DFT results

Within DFT-LDA, a Rb-on-Sr substitution in orthorhombic Sr<sub>2</sub>SnO<sub>4</sub> (strontium orthostannate) [Cmce] (substituted fraction x = 1/8) is found to have a net magnetic moment of the simulation cell (spin only) of 1 Bohr magnetons and a highest spin magnetic moment among all atomic sites of 0.492 Bohr magnetons. Within HSE06 hybrid DFT, the (100) surface plane of tetragonal Mg<sub>2</sub>Ag<sub>2</sub>In intermetallic [P4/mbm] (11.3 Å slab) (remark: doubtful) is found to have a density of states within about 0.2 eV of the Fermi energy of 0.276 states/eV per atom. A neutral Ni vacancy in CaPdNi2 [R-3m] (36-atom cell, from the pure elements) was studied in GGA-PBEsol, where its formation enthalpy equals 1.22 eV. Within PBEsol+DMFT, the (010) surface plane of monoclinic LaMoO<sub>4</sub> (lanthanum molybdenum oxide) [C2/c] (11.4 Å slab) is found to have a highest long-lived on-site d-electron moment in the paramagnetic (PM) phase of 1.754 Bohr magnetons and a max. instantaneous d moment of 2.132 Bohr magnetons. A neutral vacant Se site (next to 1 Mn and 2 Pt) in a sheet of MnPt<sub>2</sub>Se<sub>6</sub> (manganese platinum selenide) (calculated in a cell of 27 atoms) was studied in r2SCAN+rVV10 (remark: doubtful: the moment doesn't fit the electron count, so bands are partly filled on this k-mesh), where its net magnetic moment of the simulation cell (spin only) equals 9.5 Bohr magnetons and its highest spin magnetic moment among all atomic sites equals 3.801 Bohr magnetons. Within r2SCAN+rVV10, a Sn-on-Ni substitution in hexagonal Ni<sub>3</sub>In intermetallic [P6<sub>3</sub>/mmc] (substituted fraction x = 1/18) (remark: doubtful) is found to have a net magnetic moment of the simulation cell (spin only) of 0.000 Bohr magnetons. Within MS-PBEl, monoclinic Sn<sub>2</sub>PtS<sub>4</sub>Se<sub>2</sub> [Cm] (remark: doubtful) is found to have a harmonic mean of the directional hole effective masses of 0.609 mₑ. Within PBEsol+DMFT, tetragonal Mn<sub>3</sub>PtN (manganese platinum nitride) [P-4m2] is found to have a highest long-lived on-site d-electron moment in the paramagnetic (PM) phase of 3.562 Bohr magnetons and a max. instantaneous d moment of 3.734 Bohr magnetons. Within SOGGA, neutral interstitial Ta in orthorhombic TaWMoP<sub>3</sub> (tantalum tungsten molybdenum phosphide) [Pmm2] (pure-element reservoirs, 48-atom supercell) (remark: doubtful: it includes the strain energy of another functional's geometry) is found to have a formation enthalpy of 5.89 eV. A Sb-on-Ti substitution in cubic CaPd<sub>3</sub>Ti<sub>4</sub>O<sub>12</sub> (calcium palladium titanium oxide) [Im-3] (substituted fraction x = 1/8) was studied in GGA-PBEsol, where its theoretical largest energy gap near the Fermi level equals 0.613 eV and its theoretical HOMO-LUMO gap equals 0.000 eV. orthorhombic Y<sub>2</sub>PdGe (yttrium palladium germanide) [Amm2] was studied in r2SCAN meta-GGA, where its ΔH<sub>f</sub> equals -0.99 eV/atom. A neutral H interstitial defect in monoclinic La<sub>4</sub>RhO<sub>7</sub> (lanthanum rhodium oxide) [C2/m] (pure-element reservoirs, 36-atom supercell) was studied in GGA-PBEsol, where its formation enthalpy equals -0.66 eV. Within GGA-PBEsol, HfCo4Ge6 [I-42m] is found to have a lowest optical phonon frequency at Γ (imaginary shown as negative) of 83.85 cm^-1. Within GGA-PBEsol, the (110) surface plane of tetragonal Nb<sub>5</sub>Ir<sub>4</sub>Pd intermetallic [P4/mmm] (4.0 Å slab) is found to have a γ<sub>surf</sub> of 2.79 J/m². Within GGA-PBEsol, a film, in (11-20) orientation, of Co<sub>2</sub>Ni<sub>7</sub> intermetallic (thickness ≈ 8 Å, indexed as {211} in the underlying cubic cell, Al substituted for the outermost Ni) is found to have a work function φ of 4.52 eV. Within r2SCAN meta-GGA, tetragonal W<sub>8</sub>Cr intermetallic [I4/mmm] is found to have a D<sub>calc</sub> of 18.16 g/cm^3, an average distance from each atom to its closest neighbor of 2.696 angstrom, a lattice parameter a of 9.409 angstrom, a c lattice constant of 3.145 angstrom and an average distance from W to its 8 nearest neighbors of 2.723 angstrom.